Calculated properties

With PBEsol on HSE06 geometries, we obtain for Li on Zn's site next to Na on Zn's site in wurtzite ZnO (space group P63mc) (charge -1, spin 1/2, about C1 symmetry, nucleus: Zn with 4 O at 1.95 to 1.99 Å, 4.7 Å from the atom with the most spin) a quadrupole coupling eQVzz/h of ⁶⁷Zn of -5.29 MHz and a net spin on the atom (in its Voronoi cell) of 0.009 electrons.